Calculated properties

## NbAs (niobium monoarsenide) (I4<sub>1</sub>md), self-supporting film (orientation (001), thickness 0.59 nm), thickness: 4 atomic layers, surfaces: nonequivalent, top termination: Nb, temperature: 300 K, current direction: less conductive in-plane <100>
RPBE on rescaled r2SCAN geometries results
remark: not checked against measurements
G<sub>ball</sub>/W (ΔE<sub>F</sub> = -0.2 eV): 4.68 G₀/nm
G<sub>ball</sub>/W (ΔE<sub>F</sub> = -0.1 eV): 3.55 G₀/nm
G<sub>ball</sub>/W (ΔE<sub>F</sub> = +0.1 eV): 2.65 G₀/nm
G<sub>ball</sub>/W (ΔE<sub>F</sub> = +0.2 eV): 3.30 G₀/nm

## RuSi (ruthenium monosilicide) (Pm-3m), self-supporting film (orientation (111), thickness 0.76 nm), 9 atomic planes, both outermost planes Si, [10-1] transport at 300 K
PBEsol on rescaled r2SCAN geometries results
remark: not checked against measurements
G<sub>ball</sub>/W (ΔE<sub>F</sub> = -0.2 eV): 7.41 G₀/nm
G<sub>ball</sub>/W (ΔE<sub>F</sub> = -0.1 eV): 7.20 G₀/nm
G<sub>ball</sub>/W (ΔE<sub>F</sub> = +0.1 eV): 6.03 G₀/nm
G<sub>ball</sub>/W (ΔE<sub>F</sub> = +0.2 eV): 3.89 G₀/nm

## RuAl (ruthenium monoaluminide) (Pm-3m), self-supporting film (orientation (111), thickness 0.43 nm), 5 atomic planes, both outermost planes Al, [1-21] transport at 300 K
PBEsol on rescaled r2SCAN geometries results
remark: not checked against measurements; functionals differ widely on its moments
G<sub>ball</sub>/W (ΔE<sub>F</sub> = -0.2 eV): 4.56 G₀/nm
G<sub>ball</sub>/W (ΔE<sub>F</sub> = -0.1 eV): 4.23 G₀/nm
G<sub>ball</sub>/W (ΔE<sub>F</sub> = +0.1 eV): 5.23 G₀/nm
G<sub>ball</sub>/W (ΔE<sub>F</sub> = +0.2 eV): 5.61 G₀/nm

## Ru (elemental ruthenium) (P6<sub>3</sub>/mmc), self-supporting film (orientation (0001), thickness 1.49 nm), number of atomic layers: 7, T: 300 K, transport axis: [1-100]
DFT (r2SCAN) results
remark: not checked against measurements
G<sub>ball</sub>/W (ΔE<sub>F</sub> = -0.2 eV): 29.0 G₀/nm
G<sub>ball</sub>/W (ΔE<sub>F</sub> = -0.1 eV): 31.2 G₀/nm
G<sub>ball</sub>/W (ΔE<sub>F</sub> = +0.1 eV): 28.7 G₀/nm
G<sub>ball</sub>/W (ΔE<sub>F</sub> = +0.2 eV): 28.8 G₀/nm

## CoSi<sub>2</sub> (cobalt disilicide) (Fm-3m), self-supporting film (orientation (111), thickness 0.61 nm), conduction along [10-1] at 300 K, slab of 6 atomic layers cleaved to leave Si 0.77 Å above the underlying Co plane on each face, ordered array of 8.2 F adatoms per nm² on the upper face
PBEsol on rescaled r2SCAN geometries results
remark: not checked against measurements
conductance per unit width in the ballistic limit: 4.47 G₀/nm
ballistic Landauer conductance per cross-sectional area G/A: 0.564 ×10¹⁵ S/m²
ratio of ballistic conductance per cross-sectional area to that of the bulk: 0.702
(σ/τ)/(σ/τ)_bulk at equal constant τ: 0.630
ballistic conductance relative to the clean film along the same crystal direction: 0.536

## MoSi<sub>2</sub> (moly disilicide) (I4/mmm), self-supporting film (orientation (101), thickness 0.59 nm), conduction along [010] at 300 K, slab of 6 atomic layers cleaved to leave Si 0.99 Å above the underlying Mo plane on each face, ordered array of 7.4 Cl adatoms per nm² on the upper face
DFT (r2SCAN) results
remark: not checked against measurements; the adsorbed atoms are so close that they probably repel and overlap
conductance per unit width in the ballistic limit: 3.00 G₀/nm
ballistic Landauer conductance per cross-sectional area G/A: 0.392 ×10¹⁵ S/m²
ratio of ballistic conductance per cross-sectional area to that of the bulk: 3.62
(σ/τ)/(σ/τ)_bulk at equal constant τ: 2.70
ballistic conductance relative to the clean film along the same crystal direction: 0.603

## WSi2 (I4/mmm), free-standing 0.68 nm thick (110) film, 3 atomic layers, with 5.6 H atoms/nm² adsorbed in an ordered layer on the top face, 300 K, current along [1-1-1]
RPBE on rescaled r2SCAN geometries results
remark: not checked against measurements
G<sub>ball</sub>/W (ΔE<sub>F</sub> = -0.2 eV): 6.68 G₀/nm
G<sub>ball</sub>/W (ΔE<sub>F</sub> = -0.1 eV): 6.76 G₀/nm
G<sub>ball</sub>/W (ΔE<sub>F</sub> = +0.1 eV): 4.34 G₀/nm
G<sub>ball</sub>/W (ΔE<sub>F</sub> = +0.2 eV): 4.11 G₀/nm

## Co (Fm-3m), free-standing 1.21 nm thick (100) film, 7 atomic layers, 300 K, current along [001]
DFT (PBEsol) results
remark: not checked against measurements
G<sub>ball</sub>/W (ΔE<sub>F</sub> = -0.2 eV): 23.9 G₀/nm
G<sub>ball</sub>/W (ΔE<sub>F</sub> = -0.1 eV): 23.5 G₀/nm
G<sub>ball</sub>/W (ΔE<sub>F</sub> = +0.1 eV): 22.5 G₀/nm
G<sub>ball</sub>/W (ΔE<sub>F</sub> = +0.2 eV): 24.4 G₀/nm

## NiSi (Pnma), free-standing 0.51 nm thick (100) film, 8 atomic layers, both faces Si-terminated and cut 0.87 Å above the next Ni layer, 300 K, current along [001]
DFT (r2SCAN) results
remark: not checked against measurements
conductance per unit width in the ballistic limit: 5.06 G₀/nm
ballistic Landauer conductance per cross-sectional area G/A: 0.766 ×10¹⁵ S/m²
ratio of ballistic conductance per cross-sectional area to that of the bulk: 1.53
(σ/τ)/(σ/τ)_bulk at equal constant τ: 0.963

## Al<sub>3</sub>Sc (scandium trialuminide) (Pm-3m), self-supporting film (orientation (100), thickness 0.61 nm), thickness 3 atomic layers, two Al-terminated surfaces, plus an ordered top-side H adlayer, areal density 6 at./nm², T = 300 K, I ∥ [010]
PBEsol on rescaled r2SCAN geometries results
remark: not checked against measurements
conductance per unit width in the ballistic limit: 5.25 G₀/nm
ballistic Landauer conductance per cross-sectional area G/A: 0.666 ×10¹⁵ S/m²
ratio of ballistic conductance per cross-sectional area to that of the bulk: 1.14
(σ/τ)/(σ/τ)_bulk at equal constant τ: 0.808
ballistic conductance relative to the clean film along the same crystal direction: 0.926

## Mo (molybdenum) (Im-3m), self-supporting film (orientation (100), thickness 1.42 nm), number of atomic layers: 9, T: 300 K, transport axis: [001]
PBEsol on rescaled r2SCAN geometries results
remark: not checked against measurements
conductance per unit width in the ballistic limit: 18.0 G₀/nm
ballistic Landauer conductance per cross-sectional area G/A: 0.993 ×10¹⁵ S/m²
ratio of ballistic conductance per cross-sectional area to that of the bulk: 0.756
(σ/τ)/(σ/τ)_bulk at equal constant τ: 0.427

## Cu (copper) (Fm-3m), self-supporting film (orientation (111), thickness 0.62 nm), 3 atomic planes, ordered array of 9 O adatoms per nm² on the upper surface, at 300 K, current flow in the [1-21] direction
PBEsol on rescaled r2SCAN geometries results
remark: not checked against measurements; functionals differ widely on its moments
conductance per unit width in the ballistic limit: 7.66 G₀/nm
ballistic Landauer conductance per cross-sectional area G/A: 0.962 ×10¹⁵ S/m²
ratio of ballistic conductance per cross-sectional area to that of the bulk: 0.846
(σ/τ)/(σ/τ)_bulk at equal constant τ: 0.415
ballistic conductance relative to the clean film along the same crystal direction: 0.799